Calculations on C4H6N4O3S2 (P-1) with r2SCAN+D3(BJ)-ATM yield a mean electron mass of 3.05 m_e.
With PET-OMat-S (machine-learned potential), we obtain for Be2GeSiBi4 (I-4) a shear modulus (Hill average) of 26.32 GPa, a Young's modulus (Hill average) of 66.16 GPa, an elastic constant C11 of 68.34 GPa, an elastic constant C12 of 34.39 GPa, an elastic constant C13 of 33.07 GPa and an elastic constant C33 of 70.07 GPa.